Calculated properties

Mg₂Zr₄In₉Pb (space group Cm), middle pair
functional: r2SCAN
D(E) averaged from about 0.4 eV below to about 0.4 eV above E_F: 0.461 states/eV per atom
defect–defect interaction energy (negative if attractive): -0.076 eV

Y₃Ir₂Pd (space group Cmmm), neutral Ir vacancy defect, cell size N_atoms = 24
functional: LDA
D(E) averaged from about 0.4 eV below to about 0.4 eV above E_F: 0.509 states/eV per atom

FeB4 (space group Pnnm), Cr substituting for Fe, 1 in 8
functional: r2SCAN
D(E) averaged from about 0.4 eV below to about 0.4 eV above E_F: 0.308 states/eV per atom

CuInSn2 (space group P4/mmm), Ga substituting for In, 25% Ga
functional: HISS
remark: doubtful: the k-mesh, or the interpolation on it, may be too coarse
D(E) averaged from about 0.4 eV below to about 0.4 eV above E_F: 0.336 states/eV per atom

Hf4Cr3C2N5 (space group R3m), Zr substituting for Hf (site 3 of 4), 25% Zr
functional: PBEsol
D(E) averaged from about 0.4 eV below to about 0.4 eV above E_F: 0.398 states/eV per atom
spin polarisation near the Fermi level: 20.94 %
total magnetization of the cell: 5.52 μ_B
largest on-site spin moment: 1.899 μ_B

Mn₃Ir₂Se₈ (space group C2/m)
functional: r2SCAN+rVV10
remark: not the ground state
D(E) averaged from about 0.4 eV below to about 0.4 eV above E_F: 0.282 states/eV per atom
spin polarisation near the Fermi level: 49.86 %
largest on-site spin moment: 4.493 μ_B

BaCu2P2 (space group Cmme), Te substituting for P (4-fold site), 1 in 12
functional: PBEsol
remark: doubtful: it relaxed to a cell whose proportions differ from the given one's by over 8%
D(E) averaged from about 0.4 eV below to about 0.4 eV above E_F: 0.343 states/eV per atom

copper chromite (space group Fd-3m), neutral Cr antisite on the Cu site, cell size N_atoms = 28
functional: r2SCAN+rVV10
D(E) averaged from about 0.4 eV below to about 0.4 eV above E_F: 0.413 states/eV per atom
spin polarisation near the Fermi level: 98.96 %
total magnetization of the cell: 25 μ_B
largest on-site spin moment: 2.525 μ_B